Calculations on tetragonal yttrium palladium borocarbide [I4/mmm, No. 139] with LDA (remark: doubtful: it includes the strain energy of another functional's geometry) yield a formation energy per atom of -0.55 eV atom⁻¹.

Calculations on monoclinic Ti4PAsBiSb [P2/m, No. 10] (+3% biaxial strain in the (001) plane) with HISS+SOC yield a calculated bandgap energy of 0.00 eV.

With r2SCAN, we obtain for monoclinic Cu2AgC3N3S3 [Cm, No. 8] an electron effective mass m* of 0.62 m₀.

With r²SCAN-L, we obtain for monoclinic Mg2Zn2S3Se [Pm, No. 6] (+1.6% uniaxial strain along [010]) a strain energy per atom of 1.241 meV atom⁻¹ and a σ_uniaxial (tensile > 0) of 1.031 GPa.

With PBEsol, we obtain for tetragonal CsRbAg2S2 [P4mm, No. 99] a formation energy per atom of -0.62 eV atom⁻¹.

Calculations on monoclinic CuAl2Se3Br [Cm, No. 8] (on the lattice of CuAl2Se3I) with r2SCAN yield a nearest-neighbor distance averaged over all atoms of 2.380 Å and a mean Br-site bond distance (CN = 2) of 2.462 Å.

Calculations on hexagonal SrPdSb [P-6m2, No. 187] with LDA yield an incompressibility of 66 GPa.

Calculations on CsRb2YI6 [R3] with PBEsol yield an incompressibility of 9 GPa.

With PBEsol, we obtain for tetragonal Sr2Cu2ZnO2S2 [I4/mmm, No. 139] a calculated minimum direct energy gap of 1.157 eV.

With SG4, we obtain for hexagonal La2Cu2GeAl [P-6m2, No. 187] a formation energy per atom of -0.46 eV atom⁻¹.

Calculations on trigonal W3S2Se4 [P3m1, No. 156] (on the lattice of Pt3S2Se4) with HISS yield a calculated bandgap energy of 0.00 eV.

With PBEsol, we obtain for rhombohedral In4NPAs2 [R3m, No. 160] (+1% uniaxial strain along [1-100]) a mean density of states in a window of roughly ±0.2 eV centred on EF of 0.097 states/eV per atom, a strain energy per atom of 0.463 meV atom⁻¹ and a σ_uniaxial (tensile > 0) of 0.644 GPa.

Calculations on orthorhombic Li3CoO4 [Cmmm, No. 65] with LDA (remark: not the ground state) yield an atomic volume of 7.5 Å3/atom.

Calculations on monoclinic Cd4Zn2SeS3Te2 [C2, No. 5] with r2SCAN (remark: doubtful) yield a directionally averaged hole effective mass (harmonic mean) of 0.280 m₀.

With optB88-vdW, we obtain for monoclinic Sc2Ag2AlIn [Pm, No. 6] a mean density of states in a window of roughly ±0.4 eV centred on EF of 0.716 states/eV per atom.

Calculations on trigonal silver aluminium diselenide [P3m1, No. 156] (-1% biaxial strain in the (0001) plane) with LDA yield a strain energy per atom of 1.722 meV atom⁻¹ and an average in-plane stress (tensile positive) of -1.328 GPa.

With r2SCAN, we obtain for tetragonal In4BiSb2Se [I-42m, No. 121] (-1% biaxial strain in the (100) plane) an atomic volume of 35.6 Å3/atom.

With r2SCAN, we obtain for orthorhombic Nb2Mo [Cmcm, No. 63] an atomic volume of 17.1 Å3/atom.

Calculations on Ti4Al3 [P6/mmm] with PBEsol yield a calculated bandgap energy of 0.00 eV.

With HSE06, we obtain for monoclinic Ag2MnInO4 [C2/m, No. 12] a net spin moment of 0.00 Bohr magnetons per atom.

With r2SCAN, we obtain for HfPbGe2O8 [P2/m] a directionally averaged hole effective mass (harmonic mean) of 1.612 m₀.

With HSE06, we obtain for hexagonal TaRhRu [P6_3/mmc, No. 194] an atomic volume of 14.9 Å3/atom.

With PET-OMat-S (machine-learned potential), we obtain for Be2Si2P3As [C2] a formation energy per atom of -0.35 eV atom⁻¹.

Calculations on tetragonal Ag2ZnHfTe4 [I-42m, No. 121] with PET-MAD-S 1.6 (machine-learned potential) yield an atomic volume of 32.0 Å3/atom.